1. Ag1 Cu1 Mg3 Y3 Zn1 (P3), tin on the zinc site, 1 in 6: BEEF-vdW (remark: doubtful: it includes the strain energy of another functional's geometry) ΔE_sub -0.89 eV
2. N2 Ru1 (Pnnm), zinc on the ruthenium site, 1 in 8: PBEsol ΔE_sub 0.46 eV
3. Pd1 Pt3 S4 (P42/m), iodine on the sulfur site, 1 in 16: vdW-DF2 (remark: doubtful: it includes the strain energy of another functional's geometry) ΔE_sub 1.77 eV
4. FeSi2 (P4/mmm), Ni substituting for Si, 1 in 16: AM05 (remark: doubtful: it includes the strain energy of another functional's geometry) ΔE_sub 0.63 eV
5. Ba2Pt5Au5 (Pmmm), Sr substituting for Ba (next to 6 Au and 12 Pt), 1 in 4: HSE06 ΔE_sub 0.01 eV
6. Ca1 Pd1 Y2 (P4/mmm), scandium on the yttrium site, 1 in 16: PBEsol ΔE_sub 0.15 eV
7. As2 Au1 La1 Zn1 (P3m1), gallium on the zinc site, 1 in 9: r²SCAN ΔE_sub 0.68 eV
8. Hf1 Ir2 Sc1 (P4/mmm), titanium on the scandium site, 1 in 8: PBEsol ΔE_sub 0.67 eV
9. NaNbO3 (R3c), Pb substituting for Na, 1 in 8: r²SCAN (remark: doubtful) ΔE_sub 2.69 eV
10. chalcopyrite ZnGeAs2 (I-42d), Bi substituting for Ge, 1 in 8: r²SCAN ΔE_sub 1.37 eV
11. C5 Ta2 Zr3 (C2/m), tungsten on the tantalum site, 1 in 6: r²SCAN ΔE_sub 1.81 eV
12. Al2 Au3 Sr3 (P21/m), copper on the gold site (8-fold site), 1 in 12: PBEsol ΔE_sub 1.57 eV